Relaxed structures from a DFT study of a neutral Te atom on Si's site in H-covered Si(001)-2×1, strained by +1.5% in its plane

They can include metastable forms and reference structures, such as a clean host or a free molecule. Learned potentials proposed many of the starting structures, and made any amorphous part.

A slab (H47Si223Te, net moment 1 μB), relaxed in r2SCAN+rVV10 with the first 64 atoms held:
271
Lattice="15.6054 0 0 0 15.6054 0 0 0 32.5" pbc="T T F"
H 1.144 1.951 6
H 2.758 1.951 6
H 5.045 1.951 6
H 6.659 1.951 6
H 8.946 1.951 6
H 10.56 1.951 6
H 12.848 1.951 6
H 14.462 1.951 6
H 1.144 5.852 6
H 2.758 5.852 6
H 5.045 5.852 6
H 6.659 5.852 6
H 8.946 5.852 6
H 10.56 5.852 6
H 12.848 5.852 6
H 14.462 5.852 6
H 1.144 9.753 6
H 2.758 9.753 6
H 5.045 9.753 6
H 6.659 9.753 6
H 8.946 9.753 6
H 10.56 9.753 6
H 12.848 9.753 6
H 14.462 9.753 6
H 1.144 13.655 6
H 2.758 13.655 6
H 5.045 13.655 6
H 6.659 13.655 6
H 8.946 13.655 6
H 10.56 13.655 6
H 12.848 13.655 6
H 14.462 13.655 6
Si 0 1.951 6.955
Si 3.901 1.951 6.955
Si 7.803 1.951 6.955
Si 11.704 1.951 6.955
Si 0 5.852 6.955
Si 3.901 5.852 6.955
Si 7.803 5.852 6.955
Si 11.704 5.852 6.955
Si 0 9.753 6.955
Si 3.901 9.753 6.955
Si 7.803 9.753 6.955
Si 11.704 9.753 6.955
Si 0 13.655 6.955
Si 3.901 13.655 6.955
Si 7.803 13.655 6.955
Si 11.704 13.655 6.955
Si 0 0 8.3
Si 3.901 0 8.3
Si 7.803 0 8.3
Si 11.704 0 8.3
Si 0 3.901 8.3
Si 3.901 3.901 8.3
Si 7.803 3.901 8.3
Si 11.704 3.901 8.3
Si 0 7.803 8.3
Si 3.901 7.803 8.3
Si 7.803 7.803 8.3
Si 11.704 7.803 8.3
Si 0 11.704 8.3
Si 3.901 11.704 8.3
Si 7.803 11.704 8.3
Si 11.704 11.704 8.3
Si 1.951 0 9.639
Si 5.852 0 9.646
Si 9.753 0 9.639
Si 13.655 0 9.646
Si 1.951 3.901 9.639
Si 5.852 3.901 9.646
Si 9.753 3.901 9.639
Si 13.655 3.901 9.646
Si 1.951 7.803 9.639
Si 5.852 7.803 9.646
Si 9.753 7.803 9.639
Si 13.655 7.803 9.646
Si 1.951 11.704 9.639
Si 5.852 11.704 9.646
Si 9.753 11.704 9.639
Si 13.655 11.704 9.646
Si 1.951 1.951 10.979
Si 5.852 1.951 10.992
Si 9.753 1.951 10.979
Si 13.655 1.951 10.992
Si 1.951 5.852 10.979
Si 5.852 5.852 10.992
Si 9.753 5.852 10.979
Si 13.655 5.852 10.991
Si 1.951 9.753 10.979
Si 5.852 9.753 10.992
Si 9.753 9.753 10.979
Si 13.655 9.753 10.991
Si 1.951 13.655 10.979
Si 5.852 13.655 10.992
Si 9.753 13.655 10.979
Si 13.655 13.655 10.991
Si 0.008 1.95 12.328
Si 3.894 1.951 12.328
Si 7.81 1.95 12.329
Si 11.697 1.951 12.328
Si 0.008 5.852 12.328
Si 3.894 5.852 12.328
Si 7.81 5.852 12.328
Si 11.697 5.852 12.328
Si 0.007 9.753 12.328
Si 3.894 9.754 12.328
Si 7.81 9.753 12.328
Si 11.697 9.754 12.328
Si 0.008 13.654 12.328
Si 3.894 13.655 12.328
Si 7.81 13.655 12.329
Si 11.697 13.655 12.328
Si 0.012 0 13.67
Si 3.89 0 13.672
Si 7.814 0 13.672
Si 11.693 0 13.672
Si 0.011 3.901 13.671
Si 3.89 3.902 13.671
Si 7.813 3.901 13.672
Si 11.694 3.902 13.672
Si 0.011 7.802 13.671
Si 3.89 7.803 13.672
Si 7.814 7.802 13.672
Si 11.693 7.803 13.672
Si 0.011 11.703 13.671
Si 3.89 11.704 13.671
Si 7.813 11.704 13.672
Si 11.693 11.704 13.672
Si 1.951 0 15.037
Si 5.851 0 14.99
Si 9.754 0 15.037
Si 13.656 0 14.988
Si 1.95 3.902 15.037
Si 5.852 3.901 14.99
Si 9.753 3.901 15.037
Si 13.656 3.901 14.989
Si 1.95 7.803 15.038
Si 5.851 7.803 14.989
Si 9.754 7.803 15.037
Si 13.655 7.803 14.99
Si 1.95 11.704 15.037
Si 5.851 11.705 14.99
Si 9.753 11.704 15.038
Si 13.655 11.704 14.989
Si 5.851 1.951 16.323
Si 13.656 1.95 16.321
Si 5.85 5.852 16.322
Si 13.656 5.851 16.322
Si 5.85 9.754 16.322
Si 13.656 9.753 16.322
Si 5.851 13.655 16.323
Si 13.657 13.655 16.321
Si 1.95 1.951 16.39
Si 9.754 1.95 16.391
Si 1.95 5.852 16.391
Si 9.754 5.852 16.39
Si 1.949 9.753 16.391
Si 9.754 9.753 16.391
Si 1.95 13.654 16.39
Si 9.754 13.655 16.391
Si 3.937 1.95 17.697
Si 7.766 1.949 17.696
Si 11.743 1.946 17.694
Si 15.569 1.95 17.697
Si 7.766 5.849 17.694
Si 11.741 5.849 17.695
Si 3.937 5.852 17.697
Si 15.569 5.851 17.698
Si 3.936 9.754 17.697
Si 7.765 9.756 17.694
Si 11.741 9.756 17.695
Si 15.568 9.754 17.698
Si 3.936 13.657 17.696
Si 7.766 13.657 17.696
Si 11.743 13.658 17.694
Si 15.57 13.655 17.697
Si 3.948 0 19.04
Si 7.752 0 19.041
Si 11.756 0 19.039
Si 15.556 0 19.041
Si 3.947 3.901 19.039
Si 7.752 3.901 19.036
Si 11.761 3.897 19.035
Si 15.558 3.901 19.04
Si 3.945 7.803 19.038
Si 7.75 7.803 19.031
Si 11.759 7.803 19.032
Si 15.557 7.802 19.041
Si 3.946 11.705 19.039
Si 7.751 11.705 19.036
Si 11.76 11.708 19.035
Si 15.557 11.704 19.04
Si 1.95 0 20.275
Si 9.756 0 20.27
Si 1.95 3.899 20.276
Si 9.755 3.886 20.262
Si 1.949 7.803 20.278
Si 9.755 7.802 20.255
Si 1.949 11.707 20.276
Si 9.755 11.72 20.262
Si 5.848 0 20.48
Si 13.654 0 20.483
Si 5.854 3.892 20.478
Si 13.656 3.893 20.481
Si 5.85 7.803 20.474
Si 13.652 7.803 20.481
Si 5.854 11.714 20.478
Si 13.655 11.711 20.481
Si 9.774 5.848 21.532
Si 9.773 9.757 21.531
Si 1.949 1.949 21.576
Si 9.755 1.945 21.568
Si 1.947 5.85 21.573
Si 1.947 9.755 21.573
Si 1.949 13.656 21.576
Si 9.755 13.66 21.568
Si 5.821 9.754 21.85
Si 5.846 1.946 21.866
Si 13.657 1.948 21.868
Si 13.664 5.849 21.857
Si 5.821 5.852 21.851
Si 13.664 9.756 21.856
Si 5.846 13.659 21.866
Si 13.656 13.657 21.868
Si 7.931 5.722 22.971
Si 11.576 5.808 23.048
Si 11.575 9.797 23.047
Si 7.931 9.883 22.971
Si 0.123 1.948 23.074
Si 3.775 1.948 23.073
Si 7.925 1.928 23.055
Si 11.58 1.939 23.065
Si 0.124 5.849 23.076
Si 3.766 5.849 23.082
Si 0.124 9.756 23.076
Si 3.766 9.757 23.082
Si 0.123 13.657 23.073
Si 3.775 13.657 23.073
Si 7.924 13.677 23.056
Si 11.58 13.666 23.065
Si 11.069 7.803 24.201
Si 0.744 0 24.272
Si 3.155 0 24.272
Si 8.551 0 24.264
Si 10.957 0 24.265
Si 0.742 3.897 24.271
Si 3.154 3.894 24.273
Si 8.55 3.855 24.261
Si 10.954 3.878 24.264
Si 0.74 7.803 24.269
Si 3.151 7.803 24.273
Si 0.742 11.708 24.271
Si 3.153 11.711 24.273
Si 8.55 11.749 24.261
Si 10.954 11.727 24.264
Te 8.436 7.805 24.516
H 7.992 3.922 25.645
H 11.486 7.804 25.633
H 7.992 11.682 25.645
H 0.228 0 25.674
H 3.673 0 25.673
H 8.022 0.001 25.661
H 11.479 0 25.664
H 0.227 3.901 25.673
H 3.671 3.899 25.675
H 11.473 3.907 25.664
H 0.225 7.802 25.672
H 3.668 7.803 25.675
H 0.226 11.705 25.673
H 3.67 11.706 25.675
H 11.474 11.696 25.664
